compound & symmetry & system & functional & remark & result \\
\hline
CuBi3O6 & P2/m & - & PBEsol & - & minimum optical phonon frequency ω_min at the Γ point (imaginary modes negative) 54.25 cm-1 \\
Ag4In4Te7Se & P1 & - & PBEsol & - & AgInTe2–AgInSe2 mixing energy (P21 endmembers as reference) 2.631 meV per atom \\
CuLaBaS2Se & Cmcm, No. 63 & P-for-Se substitution, 1 out of 6 & r2SCAN & - & total magnetization of the cell 1 μB; maximum site-projected spin moment 0.214 μB \\
AsP3 & Cm & sheet, 2 layers & r²SCAN+D3(BJ) & - & energy of cleavage 0.31 J m⁻² \\
Ge7Si4C & Cm & neutral Si vacancy (site 3 of 4), 36-atom cell & r2SCAN & - & electronic DOS in a window of about ±0.4 eV centered on the Fermi energy 0.143 states/eV per atom \\
langasite Ba3Fe3Si2TaO14 & - & neutral Fe self-interstitial, 46-atom simulation cell & r²SCAN+rVV10 & not the ground state & total magnetization of the cell 32 μB; maximum site-projected spin moment 3.888 μB \\
TaCsP2O8 & C2/m, No. 12 & Cl-for-O substitution (site 2 of 3), 1 out of 24 & r2SCAN & - & total magnetization of the cell 1 μB; maximum site-projected spin moment 0.203 μB \\
Cd2PbSnBr4I4 & P-1, No. 2 & - & rev-vdW-DF2 & doubtful: it includes the strain energy of another functional's geometry & formation energy -0.97 eV atom⁻¹ \\